First-principles data

| Formula | Symmetry | System | Theory | Remark | Result |
|---|---|---|---|---|---|
| Mg2ZnSSe2 | Cmc21 | As substituting for Se, 1 in 16 | r2SCAN | - | total spin moment m<sub>s</sub> of the cell 1 μ_B; largest single-site spin moment (m<sub>max</sub>) 0.362 μ_B |
| cubic LiI | - | Se substitutional on I, 1/27 substitution | PBEsol | - | total spin moment m<sub>s</sub> of the cell 1 μ_B; largest single-site spin moment (m<sub>max</sub>) 0.197 μ_B |
| KNaOsCl<sub>6</sub> | P312 | Ag substitutional on Na, 1/6 substitution | r2SCAN+rVV10 | - | total spin moment m<sub>s</sub> of the cell 12 μ_B; largest single-site spin moment (m<sub>max</sub>) 1.339 μ_B |
| InAlPSb | R3m | Mg substitutional on In (next to 4 Sb), 1/8 substitution | r2SCAN+D3(BJ) | doubtful: the moment doesn't fit the electron count, so bands are partly filled on this k-mesh | total spin moment m<sub>s</sub> of the cell 0.555 μ_B; largest single-site spin moment (m<sub>max</sub>) 0.043 μ_B |
| Al2PSb | I-42d | Sn substituting for Sb, 1 in 16 | r2SCAN+rVV10 | - | total spin moment m<sub>s</sub> of the cell 1 μ_B; largest single-site spin moment (m<sub>max</sub>) 0.163 μ_B |
| BeCu<sub>2</sub>Cl<sub>4</sub> | I-42m | neutral missing Be atom, supercell of 35 atoms | r2SCAN+D3(BJ)-ATM | - | total spin moment m<sub>s</sub> of the cell 2 μ_B; largest single-site spin moment (m<sub>max</sub>) 0.183 μ_B |
| Ruddlesden-Popper Ba<sub>2</sub>SnO<sub>4</sub> | I4/mmm | Li substitutional on Sn, 1/5 substitution | PBEsol+SOC | - | total spin moment m<sub>s</sub> of the cell 2.975 μ_B; largest single-site spin moment (m<sub>max</sub>) 0.460 μ_B; maximum absolute local orbital moment 0.005 μ_B |
| K<sub>2</sub>NiBr<sub>5</sub> | I4mm | Te substitutional on Br (5-fold site), 1/20 substitution | HLE17 | - | total spin moment m<sub>s</sub> of the cell 3 μ_B; largest single-site spin moment (m<sub>max</sub>) 1.013 μ_B |